B2GP-PLYP-D3(BJ)//ωB97X-D3(BJ) gives the process e⁻ + Nb(SH)2 → Nb(SH) + SH⁻ (dissociative attachment, gas phase) (remark: not checked against measurements) a thermodynamic threshold energy at 0 K of 1.60 eV.
r2SCAN-D4//ωB97X-D3(BJ) gives the gas-phase dissociative electron attachment e⁻ + EtCpH → EtCp⁻ + H (parent molecule: 1-ethylcyclopentadiene) (remark: not checked against measurements) a thermodynamic threshold energy at 0 K of 1.63 eV.